Computed values

Crystal, System, Theory, Remark, Result
dissociation of adsorbed CH2NH into adsorbed CHNH and H on Ni(111), -, optB88-vdW//rev-vdW-DF2, not checked against measurements, Δ_rE for separately adsorbed species -0.37 eV
m-HfO2, "carbon–hydrogen defect pair (C_O–H_i), charge 0, spin 1/2, on the O site with 3 Hf at a mean 2.08 Å, about C1 symmetry, nucleus: H with 1 C at 1.10 Å and 1 Hf at 2.24 Å, part of the defect, 1.1 Å from the atom with the most spin", DD-PBE0 on HSE06 geometries, this charge is never the stable one, A_iso(¹H) -34.9 MHz; ¹H dipolar hyperfine coupling T (A∥ = a_iso + 2T) -16.0 MHz; Voronoi atomic spin population ρ 0.064 electrons
a Ga dangling bond (backed by three N) near the interface of SiO2 on the polar faces of GaN, "0.7 Å into the GaN from interface 1, the Ga face, (0001), of GaN against SiO2, total charge 0, reaction: among the atoms of Ga• + HF, a step that breaks N-Ga, Ga-F and O-H and forms Ga-H, Ga-F and Ga-O", HISS, "one path at one site in one model; a more direct path may be much lower; more than one step, with one saddle converged; not checked against measurements", "E_a,fwd 2.02 eV; activation energy of the reverse reaction 0.73 eV"
adsorbate-free Rh (111) facet, "C atom (bonded to H, 2 C and Ru; C-C 1.45 to 1.46 Å, C-Ru 2.09 Å) of intact adsorbed Ru(EtCp)2, coverage 1.01 per nm²", PBEsol ΔSCF on r2SCAN+rVV10 geometries, "not checked against measurements; partly dissociated, with a bond stretched by over 18%", "C 1s BE shift from Ru(EtCp)2 vapor (reference atom: C bonded to H, 2 C and Ru, with heavy neighbors at 1.43, 1.43 and 2.18 Å), with the work function of the surface before adsorption added -0.42 eV"